Simulation summary

reaction ScHCp2* → ScCp2* + H* on Al/Sc-terminated Al3Sc(111) / harmonic transition-state theory on RPBE//rev-vdW-DF2 (remark: an adsorbate's ring lies on the surface, and has nearly left its metal) / log10 of the forward rate constant in s⁻¹ at 200 °C 12.8 / log10 of the forward rate constant in s⁻¹ at 300 °C 12.9 / log10 of the forward rate constant in s⁻¹ at 400 °C 12.9
scission by aqueous OH⁻ of the Sn–N bond in a Sn(OH)3-NHSn(OH)3 cluster modeling the oxidized surface of tin nitride, 3 more waters included explicitly, 1 mol dm⁻³ etchant, proceeds by hydrolysis / PBE0-D3(BJ)/SMD//B3LYP-D4 (remark: this method missed its lab check; includes the metal's uptake of water; the metal may hold too few waters; forms with a further bridge, which can be much lower, were left out) / Gibbs free energy of the reactant complex relative to the separated reactants at 25 °C -134.2 kJ/mol / Gibbs energy of the activated complex for tin–nitrogen bond rupture minus that of the isolated reactants at 25 °C -73.0 kJ/mol / Gibbs free energy of the product complex relative to the separated reactants at 25 °C -137.6 kJ/mol
bare TiC(100), ordered monolayer of the thiol C4H10S (R-SH → RS* + ½ H2, R = butyl), 5.36 molecules per nm², 1 per cell / r²SCAN+rVV10 on rev-vdW-DF2 geometries (remark: not checked against measurements) / grafting energy per molecule from the vapour onto the ungrafted surface (favourable when negative) -0.93 eV / WF of the uncoated surface 4.54 eV
gaseous AlH2(NH2), name: amidodihydridoaluminium / binary-encounter-Bethe (BEB) theory on G0W0 levels//ωB97X-D3(BJ) (remark: not checked against measurements) / total ionization cross section at an incident electron energy of 12 eV 0.302 Å² / total ionization cross section at an incident electron energy of 15 eV 1.28 Å² / total ionization cross section at an incident electron energy of 20 eV 3.00 Å² / total ionization cross section at an incident electron energy of 30 eV 5.15 Å² / total ionization cross section at an incident electron energy of 50 eV 6.61 Å² / total ionization cross section at an incident electron energy of 70 eV 6.76 Å²
bilayer of GaSe-type Ga2SSe (S-Ga-Ga-Se from the bottom) in AbbA AbbA stacking, registry given bottom first, anions in caps / HSE06-D3(BJ) on r²SCAN+rVV10 geometries (remark: not checked against measurements; sensitive to the layer spacing, which this method didn't relax) / energy referenced to the AbbA BccB configuration 98.65 meV per unit cell
4H-SiC, C–F defect pair (C_{i}–F_{i}), 4H polytype, charge -3, atom: Si with 5 C at 1.82 to 1.98 Å, 2.0 Å from the defect / HSE06 ΔSCF on r²SCAN geometries (remark: such values missed their lab check; the frozen core may make Si's shifts 10 to 20% too large) / Si 2p core-level shift relative to the same site in the perfect crystal -1.46 eV / ΔE_B(Si 2p) relative to the perfect-crystal Si site average -1.44 eV
monoclinic HfO2 [P21/c], S on O's site next to Ta on Hf's site, in its lowest form at each charge / DFT-r2SCAN (remark: not checked against measurements) / lowest principal value of the elastic dipole tensor for q = +1, E_F = E_VBM (positive = expansive) -6.1 eV / second-largest principal value of the elastic dipole tensor P_ij at q = +1 with the Fermi level at the valence band edge (positive sign for expansion) 2.2 eV / maximum eigenvalue of the elastic dipole tensor P_ij for q = +1 and E_F = E_VBM (positive = expansive) 17.9 eV
MoP [#187], Ir diffusion via vacancies, P-site substitutional–vacancy pair, vacancy also on the P site / PBEsol on r²SCAN geometries (remark: the same calculation in r2SCAN missed its lab check; an upper bound) / extrinsic diffusion activation energy (fixed vacancy concentration) 1.41 eV
wurtzite AlN [#186], S–Zn defect pair (S_{N}–Zn_{Al}), charge +1, spin 1/2, about Cs symmetry, nucleus: Al with 4 N at 1.89 to 1.91 Å, 1.91 Å from the atom with the most spin / PBEsol on HSE06 geometries (remark: the isotropic part lacks core polarization) / a_iso(²⁷Al) -12.7 MHz / ²⁷Al anisotropic hyperfine constant b (A∥ = a + 2b) 0.40 MHz
amorphous Ga-Zn-O with Ga:Zn = 5:1, O atom (bonded to 2 Ga and 1 Zn; 3.63 Å from the defect) at interstitial H (charge +1; as a hydroxyl; nearest metals Ga at 2.3 Å, Zn at 2.4 Å, Zn at 2.8 Å, Ga at 3.0 Å and Ga at 3.3 Å) / DFT-r2SCAN (remark: such values missed their lab check; a learned potential made the glass) / oxygen-17 quadrupolar coupling C_Q 5.19 MHz / quadrupolar asymmetry parameter η_Q 0.72
amorphous In-Ga oxide (In:Ga = 1:2), O atom (bonded to 2 In and 2 Ga; 3.08 Å from the defect) at interstitial H (charge -1; as H on metal; nearest metals In at 1.7 Å, In at 2.3 Å, Ga at 3.0 Å, In at 3.1 Å and Ga at 3.1 Å) / DFT-r2SCAN (remark: such values missed their lab check; a learned potential made the glass; usually not the lowest form at this charge) / oxygen-17 quadrupolar coupling C_Q -3.36 MHz / quadrupolar asymmetry parameter η_Q 0.59
wurtzite GaN [P63mc], Al on Ga's site next to a vacancy of Ga, net spin 3 μB at charge 0 and 2 μB at charge -1 / DFT-r2SCAN (remark: the spin is unsure; such energies were too low in their lab check) / E_em^vert (e⁻ capture, initial q = 0) 1.04 eV / vertical photoionisation energy for electron release from charge state -1 1.79 eV / vertical emission energy for radiative capture of a hole by the defect in charge state -1 0.58 eV / vertical photoionisation energy for hole release from charge state 0 1.33 eV
second intermediate in the aqueous cleavage of the Si-N bond of SiCl(OH)2-NHSiH3 (a cluster model of nitride with leftover Cl) by HF with H3PO4, 3 further explicit waters, etchant at 1 mol/L, its parts already together, associative path; at this point: adduct / ωB97M-V/SMD//B3LYP-D4 / Wiberg bond index of the Si–N bond to the leaving group 0.55 / intrinsic atomic orbital partial charge on the central silicon atom 1.77 e / leaving N atom charge (IAO) -0.96 e
a-In–Ga–Zn–O with cation ratio In:Ga:Zn = 1:4:1, Ga atom (bonded to 4 O at 1.81 to 1.87 Å), pristine, quenched model 3 / LAK on r²SCAN geometries (remark: such values missed their lab check; a learned potential made the glass; the sign means little, as η is near 1) / ⁷¹Ga QCC (C_Q) -11.1 MHz
silicon (100) surface in the 2×1 reconstruction with one iodine atom at each end of every dimer, etch step (*Si)2(*SiI)SiI + NH3(g) → (*Si)2(*SiI)Si(NH2) + HI(g) (NH3 replacing I), supercell cross-section 1.18 nm² / rev-vdW-DF2//r²SCAN+rVV10 (remark: not checked against measurements; includes the strain of a crowded layer) / adsorption energy E_ads before reaction (negative = exothermic) -0.16 eV / relative energy of the separated products (separated reactants = 0) 0.32 eV / adsorbed product complex energy with respect to the isolated reactants 0.04 eV / desorption energy of the gas-phase product 0.28 eV
Ti [P63/mmc], Hf migration by the vacancy mechanism, on Ti's site, paired with a vacancy of Ti / DFT-r2SCAN (remark: a structure wasn't relaxed in its final electronic state) / m_Hf, lowest-energy state 0 Bohr magnetons / ΔV_rel (ground state) -1.8 Å³ / d_min(Hf-Ti) in the lowest-energy configuration 2.88 Å
α-quartz SiO2(10-10) with 7.6 vicinal silanols per nm², after adsorbing 6.1 HCl per nm², 1.31 nm^2 surface supercell / HSE06//r²SCAN+rVV10 / vacuum level shift relative to the unmodified surface, referenced to the electrostatic potential deep in the slab 0.73 eV
amorphous In-Zn-O with In:Zn = 5:1, 102 O atoms, pristine, quenched model 5 / r²SCAN with semicore states (remark: such values missed their lab check; a learned potential made the glass) / mean absolute ¹⁷O NQCC (C_Q) over all O nuclei 2.91 MHz / magnitude of the ¹⁷O quadrupole coupling constant C_Q averaged over the 28 atoms with 3 metal nearest neighbors 4.46 MHz / magnitude of the ¹⁷O quadrupole coupling constant C_Q averaged over the 73 atoms with 4 metal nearest neighbors 2.34 MHz
As2Se3 [C2/m], interstitial Ag / r²SCAN+rVV10 with HSE06 band edges (remark: a lower state may be missing; a charge may not be stable; this method missed its lab check) / lowest thermodynamically stable charge state -3 e
thermal ALD of Ru on Ru(10-11) from Ru(N,N'-dimethylacetamidinate)2(CO)2, followed by H2, doses: 10 Pa for 2 s then 100 Pa for 10 s, with 5 s purges, Me-amd: N,N'-dimethylacetamidinate / a mean-field microkinetic model on optB88-vdW//rev-vdW-DF2 (worse than guessing on published processes) (remark: this model missed its lab check; the precursor already loosens a ligand as it lands; the model has no sink for the precursor's carbon, so any that stays limits growth; no growth of Ru, with solid C favoured; that may be false, as this functional puts deposition too far uphill) / net areal density of Ru atoms added per cycle at 100 °C 0.00 atoms/nm²
fourth intermediate in the aqueous cleavage of the Si-N bond of SiF3-NHSi(NH2)3 (a cluster model of silicon nitride) by HF with H3O⁺, 3 further explicit waters, etchant at 1 mol/L, its parts already together, associative path; at this point: adduct / B3LYP-D4/C-PCM / Si–N_LG distance (LG: leaving group) 2.009 Å / interatomic distance between Si and O in the new bond 1.776 Å / angle θ between the newly formed bond and the bond to the leaving group (LG) 89 °
β-Si3N4(10-10) with 4.5 NH2/nm² and 4.5 NH/nm², band of the bend of NH bonded to two Si (2 modes per cell) at the reacting site before the step N-H* + Hf(NMe2)4 → N-Hf(NMe2)3* + HNMe2, supercell cross-section 1.3 nm² / r²SCAN+rVV10 (remark: not checked against measurements) / out-of-plane IR intensity per cell 0.8 km/mol
HfSiO4 [I41/amd], La on Hf's site next to Si on Hf's site, charge -2, spin 1/2, about C1 symmetry, nucleus: La with 8 O at 2.29 to 2.46 Å, part of the defect, 3.29 Å from the atom with the most spin / DD-PBE0 on HSE06 geometries (remark: the isotropic part lacks core polarization) / ¹³⁹La isotropic hyperfine coupling constant 5.64 MHz / axial component T of the ¹³⁹La A-tensor (A∥ = a_iso + 2T) 0.76 MHz
A-La2O3, C on the O site (C_{O}), μ_tot(q = +1) = 1 μB, μ_tot(q = 0) = 2 μB, q = +1 in a metastable atomic configuration / DFT-r2SCAN (remark: one charge is never the lowest (negative U); a lower electronic state was found; such barriers missed their lab check, and real ones can be far lower) / electron capture barrier E_b (classical, CCD, initial charge state q = +1) 1.96 eV / Marcus-theory energy barrier to electron capture, initial charge +1 1.98 eV
a-In–Ga–Zn–O with cation ratio In:Ga:Zn = 2:1:3, O atom (bonded to 2 In and 1 Zn at 1.94 to 2.15 Å), pristine, quenched model 3 / r²SCAN with semicore states (remark: such values missed their lab check; a learned potential made the glass; the sign means little, as η is near 1) / oxygen-17 quadrupolar coupling C_Q 2.51 MHz
wurtzite Al0.75Sc0.25N co-doped with Si on 8.33% of cation sites and C on 8.33% of anion sites, stress-free, one Al32Sc12Si4C4N44 SQS, homogeneous ferroelectric reversal along the path through the layered-hexagonal nonpolar reference / r²SCAN+rVV10 (remark: this method missed its lab check; real films switch at far lower fields) / intrinsic coercive field from the maximum slope of the switching path, forward 18.5 MV/cm / intrinsic coercive field from the maximum slope of the switching path, backward 17.6 MV/cm
amorphous HfAl2O5, reaction Hf-O + NH3 → Hf-NH2 + H-O of one molecule with one Hf-O bond, at one 2 Å bond picked as typical, with the attacked Hf bonded to 7 O, and the leaving O to 1 Al and 2 Hf at angles of 103° and 121° to the bond / rev-vdW-DF2 on r²SCAN+rVV10 geometries (remark: the same calculation in r2SCAN+rVV10 missed its lab check on reaction energies; a learned potential made the glass; other bonds change too; the search is unsure in glasses with a metal; the attacked bond doesn't fully break) / Δ_rE relative to the infinitely separated molecule and glass, negative if exoergic 1.74 eV
Ga-doped layered hexagonal ZnO with charge-compensating cation vacancies (Ga on 8.33%, vacancies on 4.17% of cation sites), layers held flat, 0 GPa, Zn42Ga4O48 quasirandom supercell, single configuration / r²SCAN+rVV10 / Q_Bader(Zn), mean 1.31 e / Q_Bader(Ga), mean 1.94 e / Q_Bader(O), mean -1.31 e
aqueous cleavage of the Zn-O bond of Zn(OH)(H2O)2-OIn(OH)2(H2O) (a cluster model of an oxide of In, Ga, Zn or Sn, such as IGZO or ITO) by H2O2 (keeping its O-O bond), microsolvated by 3 extra waters, 1 mol/L etchant, metal binds the entering ligand first / ωB97M-V/C-PCM//B3LYP-D4 (remark: this method missed its lab check; the change with temperature is unreliable; the metal has fewer neighbors than in many solids, so may react far more easily than its film; the metal may hold too few waters; ωB97M-V's barriers on metals are below measured ones; forms with a further bridge, which can be much lower, were left out) / log10 k (Eyring, per bond, k in s⁻¹, 80 °C, 1 M etchant) 8.0
gas-phase MoO2Br2···In(CH3)3 adduct formed prior to ligand exchange to MoO2(CH3)Br and In(CH3)2Br, S = 0 / ωB97X-D3(BJ) / entropy relative to the separated reactants at 298 K and 1 bar -157.1 J/(mol K) / Hirshfeld charge of the first reactant fragment 0.13 e
amorphous In-Zn-O with In:Zn = 1:5, Zn atom (bonded to 4 O; to 5 O without the defect; 2.40 Å from the defect) at an O vacancy (charge +2; the missing O was bonded to 2 In and 2 Zn; nearest metals Zn at 2.3 Å, Zn at 2.4 Å, In at 2.4 Å, In at 2.7 Å and Zn at 2.9 Å) / HSE06 on r²SCAN geometries (remark: such values missed their lab check; a learned potential made the glass) / C_Q (e²qQ/h) of ⁶⁷Zn 18.6 MHz
Ge substitution for Al at the (101)[010] symmetric tilt GB in CuAl2 (θ phase), substitutional at the most open Al site, one solute per 0.92 nm² / DFT-r2SCAN (remark: not checked against measurements; a lower structure of the clean boundary exists) / segregation energy E_seg (zero: solute substituting in bulk CuAl2, negative: bound) 0.05 eV